amorphous InGaZnO4 of low density (4.75 g/cm³), hydroxyl's O at interstitial H (charge -1; with two electrons trapped on metals) by r2SCAN ΔSCF (remark: a learned potential made the glass; without the cell's charged background, about 0.2 eV higher per unit of positive charge; some sites may ionize in a larger cell; some sites include a lasting rearrangement of the glass; most sites are probably less stable than at charge +1) => O 1s core-level binding energy shift relative to the O average in the defect-free film, averaged over the 6 sites bonded to 1 In and 1 Zn 0.57 eV, O 1s core-level binding energy shift relative to the O average in the defect-free film, averaged over the 3 sites bonded to 1 In and 2 Zn 1.62 eV